{"formula": "alpha-alumina", "sg": "R-3c", "case": "vanadium dopant on an Al site, charge +2, no free-carrier scattering, 1e20 defects/cm³", "xc": "r2SCAN + T-matrix and Boltzmann transport", "remark": "this method missed its lab check on dopants that give free carriers; the defect's scattering is probably a little low", "mean phonon-defect scattering rate τ⁻¹ at a frequency of 2 THz [ns⁻¹]": 0.49, "mean phonon-defect scattering rate τ⁻¹ at a frequency of 3 THz [ns⁻¹]": 3.1, "mean phonon-defect scattering rate τ⁻¹ at a frequency of 4 THz [ns⁻¹]": 15, "mean phonon-defect scattering rate τ⁻¹ at a frequency of 6 THz [ns⁻¹]": 190, "mean phonon-defect scattering rate τ⁻¹ at a frequency of 8 THz [ns⁻¹]": 150, "mean phonon-defect scattering rate τ⁻¹ at a frequency of 12 THz [ns⁻¹]": 140}
{"formula": "monoclinic hafnium oxide", "sg": "P21/c", "case": "Au dopant on a Hf site (Au_{Hf}), charge -3, Au relaxed off the site, like an interstitial beside a vacancy, no free-carrier scattering, 1e20 defects/cm³", "xc": "PBEsol (partly with r2SCAN force constants) + T-matrix and Boltzmann transport", "remark": "the same calculation in r2SCAN missed its lab check on dopants that give free carriers; the defect's scattering is probably a little low; the host's anharmonic force constants fit less well than usual", "mean phonon-defect scattering rate τ⁻¹ at a frequency of 1.5 THz [ns⁻¹]": 180, "mean phonon-defect scattering rate τ⁻¹ at a frequency of 2 THz [ns⁻¹]": 130, "mean phonon-defect scattering rate τ⁻¹ at a frequency of 3 THz [ns⁻¹]": 120, "mean phonon-defect scattering rate τ⁻¹ at a frequency of 4 THz [ns⁻¹]": 110, "mean phonon-defect scattering rate τ⁻¹ at a frequency of 6 THz [ns⁻¹]": 140, "mean phonon-defect scattering rate τ⁻¹ at a frequency of 8 THz [ns⁻¹]": 160}
{"formula": "C", "sg": "Fd-3m", "case": "W on C's site, charge -1, 1 unpaired electron, no free-carrier scattering, 1e20 defects/cm³", "xc": "r2SCAN + T-matrix and Boltzmann transport", "remark": "this method missed its lab check on dopants that give free carriers; leaves out scattering by the defect's spin or reorientation; rough, as its electronic state depends on the k-points; the force constants are rough", "mean phonon-defect scattering rate τ⁻¹ at a frequency of 4 THz [ns⁻¹]": 990, "mean phonon-defect scattering rate τ⁻¹ at a frequency of 6 THz [ns⁻¹]": 110, "mean phonon-defect scattering rate τ⁻¹ at a frequency of 8 THz [ns⁻¹]": 49, "mean phonon-defect scattering rate τ⁻¹ at a frequency of 12 THz [ns⁻¹]": 87, "mean phonon-defect scattering rate τ⁻¹ at a frequency of 16 THz [ns⁻¹]": 190, "mean phonon-defect scattering rate τ⁻¹ at a frequency of 24 THz [ns⁻¹]": 130}
{"formula": "indium gallium zinc oxide", "sg": "R3m", "case": "As dopant on a Ga site (As_{Ga}), ordered model, charge +2, no free-carrier scattering, 1e20 defects/cm³", "xc": "r2SCAN + T-matrix and Boltzmann transport", "remark": "this method missed its lab check on dopants that give free carriers; the defect's scattering is probably a little low; the real, disordered material conducts heat much less well", "mean phonon-defect scattering rate τ⁻¹ at a frequency of 0.5 THz [ns⁻¹]": 0.0080}
{"formula": "4H-silicon carbide", "sg": "P63mc", "case": "K dopant on a C site (K_{C}), 4H polytype, hexagonal (h) C site, charge +1, 2 unpaired electrons, no free-carrier scattering, 1e20 defects/cm³", "xc": "r2SCAN + T-matrix and Boltzmann transport", "remark": "this method missed its lab check on dopants that give free carriers; the defect's scattering is probably a little low; leaves out scattering by the defect's spin or reorientation", "mean phonon-defect scattering rate τ⁻¹ at a frequency of 2 THz [ns⁻¹]": 0.64, "mean phonon-defect scattering rate τ⁻¹ at a frequency of 3 THz [ns⁻¹]": 8.4, "mean phonon-defect scattering rate τ⁻¹ at a frequency of 4 THz [ns⁻¹]": 500, "mean phonon-defect scattering rate τ⁻¹ at a frequency of 6 THz [ns⁻¹]": 46, "mean phonon-defect scattering rate τ⁻¹ at a frequency of 8 THz [ns⁻¹]": 110, "mean phonon-defect scattering rate τ⁻¹ at a frequency of 12 THz [ns⁻¹]": 150}
{"formula": "β-Ga2O3", "sg": "C2/m", "case": "Au on Ga's site, octahedral Ga site, neutral, 1e20 defects/cm³", "xc": "r2SCAN + T-matrix and Boltzmann transport", "remark": "this method missed its lab check", "mean phonon-defect scattering rate τ⁻¹ at a frequency of 1.5 THz [ns⁻¹]": 3.7, "mean phonon-defect scattering rate τ⁻¹ at a frequency of 2 THz [ns⁻¹]": 18, "mean phonon-defect scattering rate τ⁻¹ at a frequency of 3 THz [ns⁻¹]": 100, "mean phonon-defect scattering rate τ⁻¹ at a frequency of 4 THz [ns⁻¹]": 82, "mean phonon-defect scattering rate τ⁻¹ at a frequency of 6 THz [ns⁻¹]": 78}
{"formula": "germanium", "case": "substitutional Te (Te_{Ge}), charge +1, 1 unpaired electron, no free-carrier scattering, 1e20 defects/cm³", "xc": "HSE06 (partly with r2SCAN force constants) + T-matrix and Boltzmann transport", "remark": "the same calculation in r2SCAN missed its lab check on dopants that give free carriers; leaves out scattering by the defect's spin or reorientation; from a small supercell, whose images affect the defect strongly", "mean phonon-defect scattering rate τ⁻¹ at a frequency of 0.5 THz [ns⁻¹]": 0.061, "mean phonon-defect scattering rate τ⁻¹ at a frequency of 1 THz [ns⁻¹]": 1.2, "mean phonon-defect scattering rate τ⁻¹ at a frequency of 1.5 THz [ns⁻¹]": 15, "mean phonon-defect scattering rate τ⁻¹ at a frequency of 2 THz [ns⁻¹]": 77, "mean phonon-defect scattering rate τ⁻¹ at a frequency of 3 THz [ns⁻¹]": 38, "mean phonon-defect scattering rate τ⁻¹ at a frequency of 4 THz [ns⁻¹]": 23}
{"formula": "aluminum arsenide", "case": "Ge dopant on an As site (Ge_{As}), charge +1, 2 unpaired electrons, no free-carrier scattering, 1e20 defects/cm³", "xc": "PBEsol (partly with r2SCAN force constants) + T-matrix and Boltzmann transport", "remark": "the same calculation in r2SCAN missed its lab check on dopants that give free carriers; the defect's scattering is probably a little low; leaves out scattering by the defect's spin or reorientation; rough, as its electronic state depends on the k-points; sensitive to a small gap between the defect's levels", "mean phonon-defect scattering rate τ⁻¹ at a frequency of 0.5 THz [ns⁻¹]": 0.074, "mean phonon-defect scattering rate τ⁻¹ at a frequency of 1 THz [ns⁻¹]": 1.5, "mean phonon-defect scattering rate τ⁻¹ at a frequency of 1.5 THz [ns⁻¹]": 11, "mean phonon-defect scattering rate τ⁻¹ at a frequency of 2 THz [ns⁻¹]": 64, "mean phonon-defect scattering rate τ⁻¹ at a frequency of 3 THz [ns⁻¹]": 74, "mean phonon-defect scattering rate τ⁻¹ at a frequency of 4 THz [ns⁻¹]": 71}
{"formula": "gallium arsenide", "case": "Ta dopant on a Ga site (Ta_{Ga}), charge +2, no free-carrier scattering, 1e20 defects/cm³", "xc": "HSE06 (partly with r2SCAN force constants) + T-matrix and Boltzmann transport", "remark": "the same calculation in r2SCAN missed its lab check on dopants that give free carriers; the defect's scattering is probably a little low; from a small supercell, whose images affect the defect strongly", "mean phonon-defect scattering rate τ⁻¹ at a frequency of 0.5 THz [ns⁻¹]": 0.093, "mean phonon-defect scattering rate τ⁻¹ at a frequency of 1 THz [ns⁻¹]": 2.2, "mean phonon-defect scattering rate τ⁻¹ at a frequency of 1.5 THz [ns⁻¹]": 28, "mean phonon-defect scattering rate τ⁻¹ at a frequency of 2 THz [ns⁻¹]": 110, "mean phonon-defect scattering rate τ⁻¹ at a frequency of 3 THz [ns⁻¹]": 59, "mean phonon-defect scattering rate τ⁻¹ at a frequency of 4 THz [ns⁻¹]": 71}
{"formula": "rutile tin dioxide", "case": "Mg dopant on a Sn site (Mg_{Sn}), charge -1, 1 unpaired electron, no free-carrier scattering, 1e20 defects/cm³", "xc": "r2SCAN + T-matrix and Boltzmann transport", "remark": "this method missed its lab check on dopants that give free carriers; the defect's scattering is probably a little low; leaves out scattering by the defect's spin or reorientation; the change in the bonds probably reaches beyond the atoms calculated; sensitive to a small gap between the defect's levels", "mean phonon-defect scattering rate τ⁻¹ at a frequency of 1.5 THz [ns⁻¹]": 2.5, "mean phonon-defect scattering rate τ⁻¹ at a frequency of 2 THz [ns⁻¹]": 7.3, "mean phonon-defect scattering rate τ⁻¹ at a frequency of 3 THz [ns⁻¹]": 81, "mean phonon-defect scattering rate τ⁻¹ at a frequency of 4 THz [ns⁻¹]": 83, "mean phonon-defect scattering rate τ⁻¹ at a frequency of 6 THz [ns⁻¹]": 110, "mean phonon-defect scattering rate τ⁻¹ at a frequency of 8 THz [ns⁻¹]": 110}
{"formula": "cubic boron phosphide", "case": "W interstitial (W_{i}), neutral, 1e20 defects/cm³", "xc": "r2SCAN + T-matrix and Boltzmann transport", "remark": "this method missed its lab check; rough, as a distortion around the defect is nearly unstable; its structure depends on the supercell's size", "mean phonon-defect scattering rate τ⁻¹ at a frequency of 1.5 THz [ns⁻¹]": 8.0, "mean phonon-defect scattering rate τ⁻¹ at a frequency of 2 THz [ns⁻¹]": 73, "mean phonon-defect scattering rate τ⁻¹ at a frequency of 3 THz [ns⁻¹]": 390, "mean phonon-defect scattering rate τ⁻¹ at a frequency of 4 THz [ns⁻¹]": 350, "mean phonon-defect scattering rate τ⁻¹ at a frequency of 6 THz [ns⁻¹]": 330, "mean phonon-defect scattering rate τ⁻¹ at a frequency of 8 THz [ns⁻¹]": 220}
{"formula": "bixbyite In2O3", "sg": "Ia-3", "case": "Er on In's site, C2-symmetric In site, charge +2, no free-carrier scattering, 1e20 defects/cm³", "xc": "HSE06 (partly with r2SCAN force constants) + T-matrix and Boltzmann transport", "remark": "the same calculation in r2SCAN missed its lab check on dopants that give free carriers; the defect's scattering is probably a little low", "mean phonon-defect scattering rate τ⁻¹ at a frequency of 0.5 THz [ns⁻¹]": 0.058, "mean phonon-defect scattering rate τ⁻¹ at a frequency of 1 THz [ns⁻¹]": 0.92, "mean phonon-defect scattering rate τ⁻¹ at a frequency of 1.5 THz [ns⁻¹]": 5.0, "mean phonon-defect scattering rate τ⁻¹ at a frequency of 2 THz [ns⁻¹]": 21, "mean phonon-defect scattering rate τ⁻¹ at a frequency of 3 THz [ns⁻¹]": 100, "mean phonon-defect scattering rate τ⁻¹ at a frequency of 4 THz [ns⁻¹]": 93}
{"formula": "indium arsenide", "case": "Ni dopant on an In site (Ni_{In}), neutral, 3 unpaired electrons, 1e20 defects/cm³", "xc": "r2SCAN + T-matrix and Boltzmann transport", "remark": "this method missed its lab check; leaves out scattering by the defect's spin or reorientation; the change in the bonds probably reaches beyond the atoms calculated; the host's gap nearly or wholly closes in this functional", "mean phonon-defect scattering rate τ⁻¹ at a frequency of 0.5 THz [ns⁻¹]": 0.11, "mean phonon-defect scattering rate τ⁻¹ at a frequency of 1 THz [ns⁻¹]": 2.8, "mean phonon-defect scattering rate τ⁻¹ at a frequency of 1.5 THz [ns⁻¹]": 26, "mean phonon-defect scattering rate τ⁻¹ at a frequency of 2 THz [ns⁻¹]": 64}